DFT results

compound  system  method  remark  result
(100)-(2×1) Si0.5Ge0.5 with one H on each dimer atom  etch step (*Ge)2Ge(OH)2 + H2O(g) → (*Ge)Ge(OH)3 + *GeH (H2O breaking the Ge-Ge back bond; once the site has reacted with 1 H2O), cell area 1.22 nm²  RPBE//r2SCAN+rVV10  r2SCAN+rVV10 missed its lab check on barriers; one random arrangement of the alloy  activation energy from the adsorbed state 1.54 eV; E_TS relative to the separated reactants 1.36 eV; barrier height for the reverse reaction 0.75 eV
otherwise H-passivated Ge(001)-2×1 surface  reaction SiHCl3(g) → SiHCl2* + Cl* (dissociative adsorption) at the two atoms of one dimer (bare Ge and bare Ge), surface supercell of 2.56 nm²  r2SCAN+rVV10  this method missed its lab check on barriers  activation energy from the adsorbed state 0.35 eV; TS energy vs. separated reactants -0.03 eV; reverse activation barrier E_a(rev) 1.62 eV; effective energy barrier (largest climb from any state to any later state on the path) 0.35 eV
clean TiN(100) surface  reaction [CH3O]* + Hf(NMe2)4 → NMe2* + [CH3O]Hf(NMe2)3 (Hf(NMe2)4 = tetrakis(dimethylamido)hafnium) at a full inhibitor layer of trimethoxy(propyl)silane (bound by Si(nPr)(OMe)3 → SiC5H13O2* + CH3O*; 1.7 per nm²), supercell area of 1.78 nm²  optB88-vdW//r2SCAN+rVV10  not checked against measurements; an unconfirmed saddle; its electronic state is in doubt  activation barrier from the adsorbed state 1.13 eV
α-cristobalite SiO2(101) with a surface fluorine density of 4.9 nm⁻²  etch step (*O)SiF3 + H2O(g) → *OH + SiF3(OH)(g) (H2O breaking the last Si-O back bond; once the site has reacted with 2 HF), in-plane cell area of 1.63 nm²  r2SCAN+rVV10  this method missed its lab check on barriers  activation energy from the adsorbed state 1.35 eV; E_TS (relative to separated reactants) 0.74 eV; transition-state energy relative to the adsorbed products 1.14 eV
H-covered InP(001)-2×2  reaction GaCH3(g) + H* → GaH(CH3)* (insertion in a surface bond) at a surface P atom, one H on each dimer, 1.39 nm² cell  rev-vdW-DF2//r2SCAN+rVV10  not checked against measurements  activation energy from the adsorbed state 0.37 eV; TS energy vs. separated reactants -0.29 eV; reverse activation barrier E_a(rev) 1.12 eV
otherwise H-passivated Si(001)-2×1 surface  reaction SiH2Cl2(g) → SiH2Cl* + Cl* (dissociative adsorption; SiH2Cl goes to the As atom and Cl to the Si atom) at the two atoms of one dimer (bare Si and bare As), surface supercell of 2.36 nm²  HSE06-D3(BJ)//r2SCAN+rVV10 with a ωB97M-V cluster correction  r2SCAN+rVV10 missed its lab check on barriers; a barrierless path may exist; a lower path may exist  activation energy from the adsorbed state 0.74 eV; TS energy vs. separated reactants 0.31 eV; effective energy barrier (largest climb from any state to any later state on the path) 0.74 eV
bare W(110)  reaction C5HF6O2* + H2O → Hhfac + OH* at a full inhibitor layer of hexafluoroacetylacetone (enol) (bound by Hhfac → C5HO2F6* + ½ H2; 2.0 per nm²), 1.48 nm² cell  RPBE//r2SCAN+rVV10  r2SCAN+rVV10 missed its lab check on layers' densities and losses  activation barrier from the adsorbed state 0.73 eV; apparent activation energy relative to the separated reactants 0.31 eV; ΔE, separated reactants → adsorbed products 0.14 eV; reaction energy from the separated reactants to the separated products 0.66 eV; desorption energy of the gaseous by-product 0.52 eV
β-Si3N4(0001) with NH2 and NH coverages of 6.0 and 6.0 nm⁻²  etch step (*N)2(*NH)SiF + HF(g) → (*N)2SiF2···*NH2 (HF adding across the Si-N back bond (to *NH); biaxially strained by -4%), in-plane cell area of 1.38 nm²  HSE06-D3(BJ)//r2SCAN+rVV10 with a ωB97M-V cluster correction  r2SCAN+rVV10 missed its lab check on barriers; a lower path may exist  activation energy from the adsorbed state 1.47 eV; E_TS (relative to separated reactants) 1.02 eV; backward barrier 0.68 eV
clean Cu(111)  reaction [C4H9O3P]H* + MoCl5 → [C4H9O3P]MoCl4* + HCl at a full inhibitor layer of butylphosphonic acid (bound by BuPO3H2 → PC4H10O3* + ½ H2; 5.4 per nm²), supercell area of 1.48 nm²  rev-vdW-DF2//r2SCAN+rVV10  not checked against measurements; from a constrained structure, not a true saddle; the adsorbed precursor is ionized, so this holds only at about one per cell  activation barrier from the adsorbed state 3.82 eV
hydrogen-terminated silicon (111) with one Si-H bond per top-layer atom  etch step (*Si)GeCl3 → *SiCl + GeCl2(g) (GeCl2 leaving), in-plane cell area of 1.15 nm²  r2SCAN+rVV10  this method missed its lab check on barriers  energy barrier 1.18 eV; transition-state energy relative to the adsorbed products 0.74 eV
H-covered Si(001)-2×1, with one C atom as the first atom's partner in its dimer  reaction H* + H* → H2(g) (recombinative desorption) at neighbouring atoms of two dimers in one row (Si-H and Si-H), 2.36 nm² cell  rev-vdW-DF2//r2SCAN+rVV10  r2SCAN+rVV10 missed its lab check on barriers  activation barrier 2.14 eV; barrier for the back reaction of the adsorbed products -0.10 eV; overall energy barrier including desorption (largest rise from any state to a later one) 2.31 eV
bare amorphous InGaZnO4  reaction Ta(NMe2)5 → Ta(NMe2)4* + NMe2* (dissociative adsorption), 1.16 nm² cell  r2SCAN+rVV10  this method missed its lab check on barriers; one patch of a glass that a learned potential made; other bonds change too  activation energy from the adsorbed state 0.59 eV; TS energy vs. separated reactants -2.35 eV; reverse activation barrier E_a(rev) 1.45 eV; effective energy barrier (largest climb from any state to any later state on the path) 0.59 eV
monoclinic ZrO2(-111), hydroxylated (4.5 bridging OH per nm²)  reaction Si(nPr)(OMe)3 → Si(nPr)(OMe)2* + OMe* (Si(nPr)(OMe)3 = trimethoxy(propyl)silane), supercell area of 1.33 nm²  optB88-vdW//r2SCAN+rVV10  r2SCAN+rVV10 missed its lab check on barriers; includes a rearrangement of the surface  activation barrier from the adsorbed state 0.59 eV
hydroxylated α-Al2O3(0001), with 15.3 bridging OH per nm²  reaction O-H* + Ru(EtCp)2 → O-Ru(EtCp)* + EtCpH (first ligand exchange), 1.37 nm² cell  r2SCAN+rVV10  this method missed its lab check on barriers  activation energy from the adsorbed state 3.65 eV; TS energy vs. separated reactants 2.59 eV; barrier for the back reaction of the adsorbed products 0.53 eV
H-terminated Si0.75Ge0.25(001)-(2×1), pseudomorphically strained to Si (−1.0%)  reaction H* + H* → H2(g) (recombinative desorption) at the two atoms of one dimer (Ge-H and Ge-H), surface supercell of 2.36 nm²  rev-vdW-DF2//r2SCAN+rVV10  r2SCAN+rVV10 missed its lab check on barriers; one random arrangement of the alloy  activation barrier 2.01 eV; barrier for the back reaction of the adsorbed products 0.97 eV
amorphous HfO2 with 6.7 OH per nm²  reaction C3H9OSi* + H2 → C3H10OSi + H* at a full inhibitor layer of (dimethylamino)trimethylsilane (bound by SiMe3(NMe2) + H* → SiC3H9* + C2H7N; 2.5 per nm²), 1.19 nm² cell  ωB97M-V//r2SCAN+rVV10  r2SCAN+rVV10 missed its lab check on layers' densities and losses; one patch of a glass that a learned potential made  activation barrier from the adsorbed state 1.76 eV; apparent activation energy relative to the separated reactants 1.61 eV; ΔE, separated reactants → adsorbed products 1.58 eV; reaction energy from the separated reactants to the separated products 1.98 eV; desorption energy of the gaseous by-product 0.40 eV
hydroxylated bixbyite In2O3(111) with 3.4 bridging OH/nm²  reaction O-H* + Ti(OiPr)4 → O-Ti(OiPr)3* + iPrOH (first ligand exchange), surface supercell of 1.78 nm²  HSE06-D3(BJ)//r2SCAN+rVV10  r2SCAN+rVV10 missed its lab check on barriers  activation energy from the adsorbed state 0.41 eV; TS energy vs. separated reactants -2.00 eV; barrier for the back reaction of the adsorbed products 1.05 eV; overall energy barrier including desorption (largest rise from any state to a later one) 1.44 eV
Rh(111) with 1.0 Cl/nm² on the terrace  etch step *Rh + *Cl → RhCl(g) (the Rh is an adatom, and takes Cl from the terrace), cell area 0.99 nm²  r2SCAN+rVV10  not checked against measurements; its electronic state is in doubt; r2SCAN+rVV10's magnetism here may be an artefact  activation barrier 0.27 eV; E_TS − E_products(ads) 0.25 eV
TiO2 (rutile, P4₂/mnm, clean (110) surface)  etch step *OH + *OH → *O + H2O(g) (H2O forming from OH and a neighbouring OH; once the site has reacted with 2 HBr), cell area 1.15 nm²  RPBE//r2SCAN+rVV10  not checked against measurements; sensitive to the slab's thickness; the initial surface may have a lower form  activation barrier 1.18 eV; E_TS − E_products(ads) 0.90 eV
Cl-terminated Ge(001)-(2×1)  reaction SiH4(g) + Cl* → H* + SiH3Cl(g) (exchange with a surface group; the two bonds swap partners) at a surface Sn atom next to Ge, surface supercell of 2.56 nm²  ωB97M-V//r2SCAN+rVV10  not checked against measurements  activation energy from the adsorbed state 1.47 eV; TS energy vs. separated reactants 1.23 eV; barrier for the back reaction of the adsorbed products 1.61 eV; overall energy barrier including desorption (largest rise from any state to a later one) 1.47 eV
bare Ru(0001)  reaction OctSH → C8H17S* + H* (by C-H scission; OctSH = 1-octanethiol), 1.57 nm² cell  optB88-vdW//r2SCAN+rVV10  r2SCAN+rVV10 missed its lab check on barriers; crowded by its periodic images  activation barrier from the adsorbed state 0.82 eV
hydroxylated rutile SnO2 (110) surface with terminal and bridging OH densities of 4.7 and 4.7 nm⁻² respectively  reaction O-H* + MoO2Cl2 → O-MoO2Cl* + HCl (first ligand exchange), surface supercell of 1.29 nm²  HSE06-D3(BJ)//r2SCAN+rVV10  r2SCAN+rVV10 missed its lab check on barriers; sensitive to the slab's thickness  activation energy from the adsorbed state 0.85 eV; TS energy vs. separated reactants -0.29 eV; barrier for the back reaction of the adsorbed products 0.19 eV; overall energy barrier including desorption (largest rise from any state to a later one) 0.85 eV
clean Mo(110)  reaction TiCl2* → TiCl* + Cl* (further dissociation; following TiCl4 → TiCl3* + Cl* and then TiCl3* → TiCl2* + Cl*; the grafted Ti is bonded to four Mo of the surface), surface supercell of 1.12 nm²  r2SCAN+rVV10  not checked against measurements  activation energy from the start of the reaction path 0.42 eV; reverse activation barrier E_a(rev) 0.00 eV
H-passivated AlN(000-1)  reaction Ga(C2H5)3(g) + H* → Ga(C2H5)2* + C2H6(g) (exchange with a surface group; the molecule's C atom bonds to the surface group's H atom, and the rest of the molecule stays on the surface) at a surface N atom, 3/4 ML H, 1.00 nm² supercell  rev-vdW-DF2//r2SCAN+rVV10  not checked against measurements  activation energy from the adsorbed state 1.13 eV; TS energy vs. separated reactants -0.43 eV; barrier for the back reaction of the adsorbed products 0.90 eV
Pt(111) with 0.9 Cl/nm² on the terrace  etch step *PtCl3 + *Cl → PtCl4(g) (the Pt is an adatom, and takes Cl from the terrace), cell area 1.07 nm²  RPBE//r2SCAN+rVV10  not checked against measurements; its electronic state is in doubt  activation barrier 0.56 eV; E_TS − E_products(ads) 0.30 eV
clean GaAs(001)-β2(2×4)  reaction PH3(g) → PH2* + H* (dissociative adsorption) at the two atoms of one dimer (bare As and bare As), one of the top dimers, in-plane cell area 2.55 nm²  rev-vdW-DF2//r2SCAN+rVV10  r2SCAN+rVV10 missed its lab check on barriers  activation energy from the adsorbed state 1.42 eV; TS energy vs. separated reactants 0.80 eV; reverse activation barrier with an intermediate as starting state 1.03 eV
hydrogenated amorphous silicon, with 10% H (modelled as H12Si108)  reaction Si-Si + H2O → Si-OH + H-Si of one molecule with one Si-Si bond, at the bond with the lowest transition state found  r2SCAN+rVV10  barely checked against measurements; a learned potential made the glass; probably about 0.2 eV too low, to judge by coupled cluster on molecules  barrier height from the molecule's lowest-energy configuration adjacent to the bond 1.11 eV
clean Si(001)-2×1  reaction SiH4(g) → SiH3* + H* (dissociative adsorption; SiH3 goes to the Si atom and H to the Ga atom) at the two atoms of one dimer (bare Si and bare Ga), 2.36 nm² cell  r2SCAN+rVV10  this method missed its lab check on barriers; a lower path may exist  activation energy from the adsorbed state 0.68 eV; TS energy vs. separated reactants 0.24 eV; reverse activation barrier E_a(rev) 1.55 eV; effective energy barrier (largest climb from any state to any later state on the path) 0.68 eV
amorphous Si2N2O (1.7 NH2/nm², 3.4 OH/nm², 3.4 NH/nm²)  reaction N-H* + SiCl4 → N-SiCl3* + HCl, supercell area of 1.18 nm²  ωB97M-V//r2SCAN+rVV10  r2SCAN+rVV10 missed its lab check on barriers; its edge-sharing tetrahedra may be unusually reactive; one patch of a glass that a learned potential made; the slab has a lower form  activation barrier from the adsorbed state 0.69 eV; apparent activation energy relative to the separated reactants 0.19 eV
OH-terminated a-MoO3 (4.1 OH/nm²) as a model for molybdenum native oxide  reaction O-H* + Ru(dmbd)(CO)3 → O-Ru(CO)3(dmbd·H)* (Ru(dmbd)(CO)3 = tricarbonyl(2,3-dimethylbutadiene)ruthenium), supercell area of 1.46 nm²  rev-vdW-DF2//r2SCAN+rVV10  r2SCAN+rVV10 missed its lab check on barriers; a lower path may exist; a structure isn't fully relaxed; an electron probably moves on adsorption; one patch of a glass that a learned potential made; the path was followed in a higher electronic state  activation barrier from the adsorbed state 0.74 eV
fluorinated β-Ga2O3(010), with 11.6 F per nm²  ligand transfer F* + HI → I* + HF, which hands I to a top Ga atom (originally bonded to 3 F and 2 O), 1.37 nm² cell  r2SCAN+rVV10  this method missed its lab check on barriers; a higher saddle may lie on the way; the saddle covers only a later part of the step; the saddle may be that of another motion; the surface is metastable, as it has a lower form  activation energy from the initial state 0.12 eV; E_TS relative to the separated reactants -0.83 eV